When Y4GaTeSe2 (space group P2/m) is calculated with r2SCAN+rVV10, the intensity reflection coefficient at 450 nm is 28 %, the intensity reflection coefficient at 550 nm is 33 %, the intensity reflection coefficient at 633 nm is 38 % and the intensity reflection coefficient at 650 nm is 38 %. We ran r2SCAN on CaY3Mg8 (space group P3m1) and found that its intensity reflection coefficient at 450 nm is 56 %, its intensity reflection coefficient at 550 nm is 47 %, its intensity reflection coefficient at 633 nm is 59 % and its intensity reflection coefficient at 650 nm is 63 %. We ran r2SCAN on Cu8Sn (space group I4/mmm) and found that its intensity reflection coefficient at 450 nm is 52 %, its intensity reflection coefficient at 550 nm is 63 %, its intensity reflection coefficient at 633 nm is 81 % and its intensity reflection coefficient at 650 nm is 85 %. We ran r2SCAN+rVV10 on La6Ru2PdBr3 (space group C2/m) and found that its intensity reflection coefficient at 450 nm is 39 %, its intensity reflection coefficient at 550 nm is 35 %, its intensity reflection coefficient at 633 nm is 39 % and its intensity reflection coefficient at 650 nm is 38 %. When Nb7Fe3B8 (space group P6/mmm) is calculated with r2SCAN, the intensity reflection coefficient at 450 nm is 50 %, the intensity reflection coefficient at 550 nm is 51 %, the intensity reflection coefficient at 633 nm is 53 % and the intensity reflection coefficient at 650 nm is 53 %. We ran r2SCAN on CaMg5Sn2 (space group Immm) and found that its intensity reflection coefficient at 450 nm is 64 %, its intensity reflection coefficient at 550 nm is 61 %, its intensity reflection coefficient at 633 nm is 59 % and its intensity reflection coefficient at 650 nm is 60 %. When MnCuAu2 (space group Fm-3m) is calculated with r2SCAN, the intensity reflection coefficient at 450 nm is 57 %, the intensity reflection coefficient at 550 nm is 59 %, the intensity reflection coefficient at 633 nm is 65 % and the intensity reflection coefficient at 650 nm is 67 %. We ran r2SCAN on CaZnGa (space group P6_3/mmc) and found that its intensity reflection coefficient at 450 nm is 48 %, its intensity reflection coefficient at 550 nm is 63 %, its intensity reflection coefficient at 633 nm is 71 % and its intensity reflection coefficient at 650 nm is 71 %. When Ni5SbP (space group P4/mmm) is calculated with r2SCAN, the intensity reflection coefficient at 450 nm is 47 %, the intensity reflection coefficient at 550 nm is 50 %, the intensity reflection coefficient at 633 nm is 56 % and the intensity reflection coefficient at 650 nm is 57 %. We ran r2SCAN on PrNi2Ge2 (space group I4/mmm) and found that its intensity reflection coefficient at 450 nm is 40 %, its intensity reflection coefficient at 550 nm is 37 %, its intensity reflection coefficient at 633 nm is 38 % and its intensity reflection coefficient at 650 nm is 38 %. When Sc2Ir5InSi2 (space group P4/mbm) is calculated with r2SCAN, the intensity reflection coefficient at 450 nm is 45 %, the intensity reflection coefficient at 550 nm is 52 %, the intensity reflection coefficient at 633 nm is 56 % and the intensity reflection coefficient at 650 nm is 56 %. We ran r2SCAN on Y3IrPt2Zn3 (space group P-62m) and found that its intensity reflection coefficient at 450 nm is 46 %, its intensity reflection coefficient at 550 nm is 49 %, its intensity reflection coefficient at 633 nm is 62 % and its intensity reflection coefficient at 650 nm is 64 %. We ran r2SCAN on Ca2Cu2Si (space group C2/c) and found that its intensity reflection coefficient at 450 nm is 53 %, its intensity reflection coefficient at 550 nm is 58 %, its intensity reflection coefficient at 633 nm is 60 % and its intensity reflection coefficient at 650 nm is 59 %. When HfPd5 (space group Cmmm) is calculated with r2SCAN, the intensity reflection coefficient at 450 nm is 59 %, the intensity reflection coefficient at 550 nm is 56 %, the intensity reflection coefficient at 633 nm is 51 % and the intensity reflection coefficient at 650 nm is 51 %. We ran r2SCAN on SrPt2In3 (space group Cmcm) and found that its intensity reflection coefficient at 450 nm is 52 %, its intensity reflection coefficient at 550 nm is 55 %, its intensity reflection coefficient at 633 nm is 54 % and its intensity reflection coefficient at 650 nm is 54 %. When PdAu4Sn (space group C2/m) is calculated with r2SCAN, the intensity reflection coefficient at 450 nm is 57 %, the intensity reflection coefficient at 550 nm is 59 %, the intensity reflection coefficient at 633 nm is 64 % and the intensity reflection coefficient at 650 nm is 65 %. When BaPdPtSn (space group R3m) is calculated with r2SCAN, the intensity reflection coefficient at 450 nm is 40 %, the intensity reflection coefficient at 550 nm is 48 %, the intensity reflection coefficient at 633 nm is 50 % and the intensity reflection coefficient at 650 nm is 51 %. We ran r2SCAN on Ca2Ta2O6F (space group Fd-3m) and found that its intensity reflection coefficient at 450 nm is 14 %, its intensity reflection coefficient at 550 nm is 12 %, its intensity reflection coefficient at 633 nm is 11 % and its intensity reflection coefficient at 650 nm is 11 %. When Sc8Te (space group I4/mmm) is calculated with r2SCAN, the intensity reflection coefficient at 450 nm is 43 %, the intensity reflection coefficient at 550 nm is 49 %, the intensity reflection coefficient at 633 nm is 52 % and the intensity reflection coefficient at 650 nm is 53 %. We ran r2SCAN on ScCuZn (space group P-6m2) and found that its intensity reflection coefficient at 450 nm is 48 %, its intensity reflection coefficient at 550 nm is 51 %, its intensity reflection coefficient at 633 nm is 69 % and its intensity reflection coefficient at 650 nm is 71 %. When ScTiCo (space group P-62m) is calculated with r2SCAN, the intensity reflection coefficient at 450 nm is 58 %, the intensity reflection coefficient at 550 nm is 51 %, the intensity reflection coefficient at 633 nm is 49 % and the intensity reflection coefficient at 650 nm is 49 %. When CsAgPb2Cl7 (space group I-4m2) is calculated with r2SCAN+rVV10, the intensity reflection coefficient at 450 nm is 11 %, the intensity reflection coefficient at 550 nm is 10 %, the intensity reflection coefficient at 633 nm is 9 % and the intensity reflection coefficient at 650 nm is 9 %. We ran r2SCAN on HfTcRhSn (space group F-43m) and found that its intensity reflection coefficient at 450 nm is 50 %, its intensity reflection coefficient at 550 nm is 51 %, its intensity reflection coefficient at 633 nm is 53 % and its intensity reflection coefficient at 650 nm is 53 %. We ran r2SCAN on Zr2RuRh (space group P4/mmm) and found that its intensity reflection coefficient at 450 nm is 43 %, its intensity reflection coefficient at 550 nm is 44 %, its intensity reflection coefficient at 633 nm is 49 % and its intensity reflection coefficient at 650 nm is 50 %. We ran r2SCAN on IrCu3Zn (space group P21/m) and found that its intensity reflection coefficient at 450 nm is 57 %, its intensity reflection coefficient at 550 nm is 58 %, its intensity reflection coefficient at 633 nm is 59 % and its intensity reflection coefficient at 650 nm is 59 %. When La3Au2Al7 (space group R-3m) is calculated with r2SCAN, the intensity reflection coefficient at 450 nm is 60 %, the intensity reflection coefficient at 550 nm is 62 %, the intensity reflection coefficient at 633 nm is 62 % and the intensity reflection coefficient at 650 nm is 62 %. When Ca2IrPt3Al4 (space group P-4m2) is calculated with r2SCAN, the intensity reflection coefficient at 450 nm is 59 %, the intensity reflection coefficient at 550 nm is 60 %, the intensity reflection coefficient at 633 nm is 63 % and the intensity reflection coefficient at 650 nm is 63 %. We ran r2SCAN on YZr5N4 (space group C2/m) and found that its intensity reflection coefficient at 450 nm is 42 %, its intensity reflection coefficient at 550 nm is 51 %, its intensity reflection coefficient at 633 nm is 53 % and its intensity reflection coefficient at 650 nm is 53 %. When CaPtP (space group I4_1md) is calculated with r2SCAN, the intensity reflection coefficient at 450 nm is 37 %, the intensity reflection coefficient at 550 nm is 45 %, the intensity reflection coefficient at 633 nm is 39 % and the intensity reflection coefficient at 650 nm is 38 %. When La4SiTe3 (space group I4/mmm) is calculated with r2SCAN+rVV10, the intensity reflection coefficient at 450 nm is 27 %, the intensity reflection coefficient at 550 nm is 30 %, the intensity reflection coefficient at 633 nm is 30 % and the intensity reflection coefficient at 650 nm is 30 %. We ran r2SCAN on Fe3Co4Ge2 (space group P-3m1) and found that its intensity reflection coefficient at 450 nm is 49 %, its intensity reflection coefficient at 550 nm is 55 %, its intensity reflection coefficient at 633 nm is 55 % and its intensity reflection coefficient at 650 nm is 55 %. We ran r2SCAN on Pd4Zn5Al (space group C2/m) and found that its intensity reflection coefficient at 450 nm is 39 %, its intensity reflection coefficient at 550 nm is 65 %, its intensity reflection coefficient at 633 nm is 85 % and its intensity reflection coefficient at 650 nm is 87 %.